1. LiAsSe2 in Cc, Co on Li's site: r2SCAN with HSE06 band edges (remark: further charges may be stable) number of unpaired electrons (q = +2) 2, number of unpaired electrons (q = +1) 3, number of unpaired electrons (q = 0) 2
2. α-quartz silica, complex formed by an interstitial K atom and Mg substituting for Si: HSE06 total magnetization for charge state q = 0 1 μB, total magnetization for charge state q = -1 0 μB
3. tetragonal CuSrO2 (001) surface, half a plane of Sr termination above CuO2: r²SCAN surface formation energy 1.31 J/m^2
4. intermetallic ZrNiGa (10-10) surface in P-62m, half a plane of ZrNiGa termination above Ga: r²SCAN average surface energy 2.20 J/m^2, isotropic part of the mean tensile surface stress 1.4 N/m
5. NpO2F2 in R-3m, (0001) surface, ending in O over NpF2: r2SCAN+rVV10 site-projected magnetic moment of the outermost Np atoms 0.75 μB
6. HfO2 in Pca21, interstitial Mn, in the growth that favours it most: r2SCAN with HSE06 band edges (remark: further charges may be stable) formation energy in the -2 charge state with the Fermi level at the valence band maximum 14.64 eV, formation energy in the -3 charge state with the Fermi level at the valence band maximum 20.15 eV
7. Ti6GaN (titanium gallium nitride) in R-3, (10-11) facet, Ga termination above Ti: r²SCAN work function Φ 4.34 eV
8. CuSc0.1Ga0.9O2 in R-3m, random substitutional alloy: HSE06 bandgap calculated with spin–orbit coupling (SOC) 2.55 eV, lowest direct bandgap Eg^dir at the computed k-points 3.97 eV, calculated bandgap bowing coefficient b 0.61 eV
9. 4H-silicon carbide in P6_3mc, complex formed by N substituting for C and Cl substituting for C: HSE06 total magnetization for charge state q = +3 1 μB, total magnetization for charge state q = +2 0 μB, total magnetization for charge state q = +1 1 μB, total magnetization for charge state q = 0 0 μB, total magnetization for charge state q = -1 1 μB
10. PbSnTe2 (lead tin telluride) in P4/mmm, (100) facet, half a plane of PbTe termination above SnTe: r2SCAN+rVV10 surface formation energy 0.41 J/m^2
11. SrBi2Ta2O9 in Aea2, (100) surface, ending in half a plane of O over SrBi2Ta2O3, from the bulk band edges: r²SCAN E_vac − E_CBM 4.31 eV [experimental value: SrBi2Ta2O9 (Cmc21): electron affinity 3.4 eV (film, XPS)]
12. wurtz-kesterite ZnAg2SiS4, neutral Si vacancy, silicon chemical potential at its upper limit: r²SCAN ΔM_net 0.0 μB
13. AgZn2InS4 in I-42m, (001) surface, ending in half a plane of Zn over 2 S, from the bulk band edges: HSE06 E_vac − E_CBM 3.92 eV
14. Ag3MnSc3S8 (silver manganese scandium sulfide) in R-3m, (01-12) facet, S (out of AgMnScS4) termination above S, from the bulk band edges: r²SCAN ionization potential 5.79 eV
15. Pb0.756Mg0.244Se in Fm-3m, random substitutional alloy: r2SCAN+rVV10 average volume per atom 27.0 A^3/atom
16. ErO(OH) in P21/m, (100) surface, ending in H over 2 O, from the bulk band edges: r²SCAN (remark: 4f levels left out) ionization potential 5.38 eV
17. bixbyite scandium oxide, migration of the Ga interstitial, q=+1: HSE06 barrier to long-range migration in three dimensions 1.08 eV
18. Cu2HgGeTe3S in Cm, (100) surface, ending in half a plane of Hg over 3 Te: r2SCAN+rVV10 work function Φ 5.67 eV
19. ordered CdSe0.25S0.75 in R3m, F substituting for Se: HSE06 (0/1+) CTL above the VBM 1.69 eV, (0/1+) CTL below the CBM 0.02 eV
20. Ti2AlN (titanium aluminum nitride) in P6_3/mmc, (10-11) facet, Al termination above Ti: r²SCAN work function Φ 3.93 eV
21. Nb3GaC in Cmcm, (001) surface, ending in NbGa over Nb: r²SCAN work function Φ 4.28 eV
22. t-zirconia (001) surface, O termination above Zr: r²SCAN calculated surface electronic gap 4.02 eV
23. ordered MgTe0.5Se0.5 in I-42d, interstitial H atom: r2SCAN+rVV10 with HSE06 band edges (1−/1+) CTL above the VBM 1.51 eV, (1−/1+) CTL below the CBM 1.76 eV
24. Ag2BeGeS4 in I-4, S vacancy: DD-RSH-CAM (0/2+) CTL above the VBM 0.86 eV, (0/2+) CTL below the CBM 2.29 eV